Simulation summary

Ca₃CSe (Pm3̄m)
functional: rSCAN
cell volume per atom: 24.0 Å3/atom